compound & symmetry & case & functional & result \\
\hline
Ag$_2$ZrSr & P4/mmm & - & HSE06 hybrid DFT & lowest zone-center optical phonon frequency (negative if imaginary) 71.75 cm-1 \\
AlCo$_4$Nb & F$\bar{4}$3m & [001] axis strained uniaxially by -0.75% & MACE-MPA-0 (machine-learned potential) & lowest zone-center optical phonon frequency (negative if imaginary) 17.77 cm-1 \\
InZnY$_2$ & Fm$\bar{3}$m & ε$_{biax}$ = +1% in the (110) plane & r2SCAN meta-GGA & lowest zone-center optical phonon frequency (negative if imaginary) 103.2 cm-1 \\
TiGeO$_4$ & I$\bar{4}$m2 & cell parameters taken from TiSnO$_4$ & r2SCAN meta-GGA & lowest zone-center optical phonon frequency (negative if imaginary) 137.8 cm-1; mean high-frequency relative permittivity 5.243; direction-averaged n(0) 2.290; signed birefringence (n$_ε$ − n$_ω$) 0.062 \\
BiSr$_2$SbO$_6$ & R$\bar{3}$ & - & r2SCAN meta-GGA & lowest zone-center optical phonon frequency (negative if imaginary) 69.09 cm-1 \\
GdFClI & R3m & - & SevenNet-l3i5+D3(BJ) (machine-learned potential) & lowest zone-center optical phonon frequency (negative if imaginary) 68.33 cm-1 \\
AlCu$_2$Pt$_2$ & I4/mmm & cell parameters taken from Co$_2$Cu$_2$Al & DFT (PBEsol) & lowest zone-center optical phonon frequency (negative if imaginary) 120.5 cm-1 \\
molybdenum trisulfide & Imma & - & DFT-LDA & lowest zone-center optical phonon frequency (negative if imaginary) -56.02 cm-1 \\
Au$_2$Sr & Fd$\bar{3}$m & - & SevenNet-l3i5 (machine-learned potential) & lowest zone-center optical phonon frequency (negative if imaginary) 33.51 cm-1 \\
Os$_2$YP$_2$ & I4/mmm & - & DFT (PBEsol) & lowest zone-center optical phonon frequency (negative if imaginary) 52.63 cm-1 \\
ZrHfSe$_2$Te$_2$ & P$\bar{3}$m1 & ε$_{biax}$ = +0.5% in the (0001) plane & rVV10 & lowest zone-center optical phonon frequency (negative if imaginary) 21.99 cm-1 \\
CdMg$_3$Te$_4$ & P$\bar{4}$3m & at 4 gigapascals & r2SCAN meta-GGA & lowest zone-center optical phonon frequency (negative if imaginary) 33.22 cm-1; Tr(κ$_L$)/3 at 300 K 3.617 W/m·K; isotropic average of the lattice thermal conductivity tensor at 300 K in the absence of isotopic disorder 3.676 W/m·K \\
aluminum sulfide & C2/m & - & DFT (PBEsol) & lowest zone-center optical phonon frequency (negative if imaginary) 107.4 cm-1 \\
wurtzite CdTe & P63mc & +1% biaxial strain in the (11-20) plane & PBEsol+D3(BJ) & lowest zone-center optical phonon frequency (negative if imaginary) 24.36 cm-1 \\
BeHg$_4$Se$_2$Te$_3$ & Imm2 & - & PET-OMat-S (machine-learned potential) & lowest zone-center optical phonon frequency (negative if imaginary) 16.27 cm-1 \\
AlInIr$_2$ & P4/mmm & - & HSE06 hybrid DFT & lowest zone-center optical phonon frequency (negative if imaginary) 84.49 cm-1 \\
TiNbMo & Imma & - & SevenNet-0 (machine-learned potential) & lowest zone-center optical phonon frequency (negative if imaginary) 29.92 cm-1 \\
MgBa$_3$O & Pm$\bar{3}$m & - & AM05 & lowest zone-center optical phonon frequency (negative if imaginary) 51.28 cm-1 \\
Co$_2$NbB$_2$ & I4/mmm & - & PET-OMat-S (machine-learned potential) & lowest zone-center optical phonon frequency (negative if imaginary) 175.3 cm-1 \\
TlHg$_2$CuTe$_4$ & Cm & - & MACE-MPA-0 (machine-learned potential) & lowest zone-center optical phonon frequency (negative if imaginary) 23.75 cm-1 \\
HgAg$_2$SiS$_2$Se$_2$ & C2 & - & B3LYP+SOC & lowest zone-center optical phonon frequency (negative if imaginary) 30.11 cm-1 \\
cesium hexafluoroarsenate & R$\bar{3}$m & - & WC & lowest zone-center optical phonon frequency (negative if imaginary) 36.02 cm-1 \\
AgZn$_3$Ca$_8$ & P422 & - & r2SCAN meta-GGA & lowest zone-center optical phonon frequency (negative if imaginary) -37.65 cm-1 \\
AlCu & P6/mmm & - & SOGGA & lowest zone-center optical phonon frequency (negative if imaginary) 52.32 cm-1 \\
GaAuYMg & F$\bar{4}$3m & - & HSE06 hybrid DFT & lowest zone-center optical phonon frequency (negative if imaginary) 82.57 cm-1 \\
AgBSe$_2$ & Cc & - & r2SCAN meta-GGA & lowest zone-center optical phonon frequency (negative if imaginary) 28.88 cm-1 \\
Hg$_2$NiRh & P4/mmm & - & HSE06 hybrid DFT & lowest zone-center optical phonon frequency (negative if imaginary) 51.48 cm-1 \\
magnesium germanium phosphide & I$\bar{4}$2d & +1.5% shear, axes [100] and [001] & LC-ωPBE+SOC & lowest zone-center optical phonon frequency (negative if imaginary) 126.8 cm-1 \\
MoNi4 & I4/m & +1.5% biaxial strain in the (001) plane & SevenNet-0 (machine-learned potential) & lowest zone-center optical phonon frequency (negative if imaginary) 157.6 cm-1 \\
MoYRa$_2$O$_6$ & Fm$\bar{3}$m & ε$_{biax}$ = +1.5% in the (001) plane & PET-MAD-S 1.6 (machine-learned potential) & lowest zone-center optical phonon frequency (negative if imaginary) 81.61 cm-1 \\
AgCuSe$_4$O$_{10}$ & P$\bar{1}$ & - & r2SCAN+D3(BJ) & lowest zone-center optical phonon frequency (negative if imaginary) 61.16 cm-1 \\
In$_2$WSbO$_8$ & Cmmm & - & SevenNet-0 (machine-learned potential) & lowest zone-center optical phonon frequency (negative if imaginary) 103.0 cm-1 \\